Computed values

| Compound | Case | Functional | Remark | net Ir atom uptake per ALD cycle at 300 °C [atoms/nm²] |
|---|---|---|---|---|
| thermal ALD of Ir on Ir(111) from IrH(PF3)4, then H2 | doses: 10 Pa for 2 s then 100 Pa for 10 s, with 5 s purges | a mean-field microkinetic model on r2SCAN+rVV10//rev-vdW-DF2 (worse than guessing on published processes) | this model missed its lab check; unlimited, CVD-like growth from an endless supply of gas | 0.39 |